At the r2SCAN+rVV10 level, a free-standing (101) film of 5 cation layers cut from tetragonal (P42/nmc) Hf0.5Zr0.5O2 (indexed on a 3.6 × 3.6 × 5.2 Å cell, Hf and Zr in alternate planes, with 2 × (O replaced by NH) on each face per 45 Å² cell) (remark: not checked against measurements; sensitive to the arrangement of H) shows a magnitude of the difference between its faces' vacuum levels of 0.04 eV and a change in ionisation energy from the bare film (from the bulk band edge, mean of both faces) of -0.95 eV. At the r2SCAN on r2SCAN+rVV10 geometries level, a free-standing (100) film of 6 cation layers cut from polar orthorhombic (Pca21) ZrO2 (polar axis c, with 2 NH3 taken up on each face per 26 Å² cell) (remark: not checked against measurements; sensitive to the arrangement of H) shows a magnitude of the difference between its faces' vacuum levels of 0.00 eV. According to PBEsol on r2SCAN+rVV10 geometries, a vacuum-separated HfO2 (-111) slab containing 5 cation layers and constructed from the monoclinic structure (space group P21/c) (1 NH3 adsorbed on each surface per 44 Å² cell) (remark: not checked against measurements; sensitive to the arrangement of H) has a magnitude of the difference between its faces' vacuum levels of 0.00 eV. At the r2SCAN on r2SCAN+rVV10 geometries level, a free-standing α-Al2O3(10-10) thin film (corundum, R-3c, 12 cation layers) (orientation given for a 4.8 × 4.8 × 13.0 Å bulk cell, each surface carrying 6 adsorbed HF per 62 Å²) (remark: not checked against measurements; sensitive to the arrangement of H) shows a magnitude of the difference between its faces' vacuum levels of 0.00 eV. According to r2SCAN+rVV10, an unsupported ultrathin film of rutile-phase TiO2 (P42/mnm) consisting of 6 cation planes parallel to (101) (2×1 slab, coverage of 1 H2O per 50 Å² on each face) (remark: not checked against measurements; sensitive to the arrangement of H) has a magnitude of the difference between its faces' vacuum levels of 0.01 eV and a change in ionisation energy from the bare film (from the bulk band edge, mean of both faces) of -0.46 eV.